DFT results

InMg7 in C2/m, neutral missing In atom (VIn), supercell size: 32 atoms, chemical potential limit: In-rich
functional: r2SCAN+SOC
remark: doubtful: it includes the strain energy of another functional's geometry
E_f: 1.52 eV

HfZrTa2Te8 in P-3m1, neutral Te interstitial, 36-atom cell, from the pure elements
functional: TM
remark: doubtful: it includes the strain energy of another functional's geometry
E_f: 1.27 eV

Au2Nb in P6/mmm, Ga-on-Nb substitution (GaNb), 1 out of 9
functional: r2SCAN
remark: doubtful
substitution energy E_sub: 1.16 eV

CuHfNS in R-3m
functional: PBEsol
calculated bandgap: 0.84 eV

In3Ni7(010) in C2/m, thickness t = 7.6 Å
functional: HSE06
workfunction: 4.33 eV

ReO3-type TiF3, Mn-on-Ti substitution (MnTi), 1 out of 8
functional: BLYP
density of states within about 0.4 eV of the Fermi energy: 0.425 states/eV per atom
spin polarization P close to the Fermi level: 93.05 %
total magnetic moment per cell: 10.98 Bohr magnetons
max. atomic spin moment ms: 4.514 Bohr magnetons

SnMoSe3Te in P3m1
functional: HSEsol
density of states within about 0.4 eV of the Fermi energy: 0.107 states/eV per atom

PtNbGe in P-6m2
functional: PBEsol
C13: 145.9 GPa
C33: 264.5 GPa
C44: 84.46 GPa
VRH Poisson's ratio: 0.355
vL (polycrystal): 4.891 km s⁻¹
transverse sound velocity vt of the polycrystalline aggregate: 2.322 km s⁻¹

Rh6NbHf in P-6m2
functional: TM
density of states within about 0.4 eV of the Fermi energy: 0.821 states/eV per atom

In3Te(110) in P4/mmm, thickness t = 8.3 Å
functional: HSE06
remark: doubtful: it includes the strain energy of another functional's geometry
surface energy γ: 0.26 J m-2

Pd2AgB in R3m, neutral N interstitial, 28-atom cell, from the pure elements
functional: PBEsol
E_f: 1.44 eV

CsAlSe2 in C2/c, (100) surface, 10.6 Å film
functional: r2SCAN
electron affinity: 2.04 eV

Pb2STe in P-1
functional: HSE06
calculated largest Eg near the Fermi energy: 1.061 eV
calculated HOMO-LUMO gap: 1.061 eV

AgPd2Zr in P4/mmm, neutral missing Ag atom (VAg), 32-site supercell
functional: r2SCAN
density of states within about 0.4 eV of the Fermi energy: 0.409 states/eV per atom

Sc4CSn2 in I4/mmm
functional: PBEsol
formation energy: -0.81 eV/atom

TiNbFe4 in F-43m
functional: r2SCAN
remark: doubtful
density of states within about 0.4 eV of the Fermi energy: 0.925 states/eV per atom
spin polarization P close to the Fermi level: 2.91 %
max. atomic spin moment ms: 2.464 Bohr magnetons

Au2MgF8 in C2/m, two-dimensional structure, 2 layers thick
functional: vdW-DF3-opt2
E_vac − E_VBM: 8.32 eV

Y3SeS2 in P-3m1, Sc-on-Y substitution (ScY) (next to 6 S), 1 out of 12
functional: r2SCAN
density of states within about 0.4 eV of the Fermi energy: 0.477 states/eV per atom

ScYCS(11-20) in P63mc, thickness t = 8.9 Å
functional: HSE06
calculated bandgap: 0.95 eV

Zn8Pt2Mn in Immm
functional: PBEsol
remark: not the ground state
density of states within about 0.4 eV of the Fermi energy: 0.391 states/eV per atom
spin polarization P close to the Fermi level: -21.07 %
max. atomic spin moment ms: 2.936 Bohr magnetons

AlIn6As2Sb5 in Cm, neutral missing In atom (VIn) (site 4 of 6), 42-site supercell
functional: LDA
calculated HOMO-LUMO gap: 0.000 eV

Lu4SrBa2O9 in R32
functional: PBEsol
calculated bandgap: 3.06 eV

Ga4NP3 in Pmm2
functional: r2SCAN
calculated largest Eg near the Fermi energy: 0.260 eV
calculated HOMO-LUMO gap: 0.260 eV

Al5AgTi4(110) in P4/mmm, thickness t = 8.0 Å
functional: PET-MAD-S 1.6 (machine-learned potential)
surface energy γ: 1.72 J m-2